DFT results

* TiSrO3 (space group R3m, rhombohedral): PET-OMAD-S (machine-learned potential) relative energy vs. the P4mm polymorph 0.02 meV per atom
* ordered BaZr0.5Ti0.5O3 (space group Fm-3m, cubic): rigid-ion Morse (force field) (remark: doubtful) relative energy vs. the P4mm polymorph -7.04 meV per atom
* orthorhombic TiBaO3: DFT-PBE (remark: doubtful: it includes the strain energy of another functional's geometry) relative energy vs. the P4mm polymorph -1.77 meV per atom
* cubic PbTiO3 (space group Pm-3m), started as Pm-3m: PBE+rVV10L relative energy vs. the P4mm polymorph 22.89 meV per atom
* BiAgO2 (space group C2/m, monoclinic): DFT-PBE (remark: doubtful: it includes the strain energy of another functional's geometry) relative energy vs. the P4mm polymorph -187.6 meV per atom
* cubic ZrPbO3 (space group Pm-3m, cubic), initial space group: Pm-3m: DFT (LDA) (remark: doubtful: it includes the strain energy of another functional's geometry) relative energy vs. the P4mm polymorph 42.39 meV per atom
* TiSnBa2O6 (space group Fm-3m, cubic): DFT (LDA) (remark: doubtful: it includes the strain energy of another functional's geometry) relative energy vs. the P4mm polymorph -4.25 meV per atom
* BiNaO2 (space group C2/m, monoclinic): DFT-PBEsol (remark: doubtful: it includes the strain energy of another functional's geometry) relative energy vs. the P4mm polymorph -52.25 meV per atom
* WTeO6 (space group P21/c): DFT (LDA) (remark: doubtful: it includes the strain energy of another functional's geometry) relative energy vs. the P4mm polymorph -50.30 meV per atom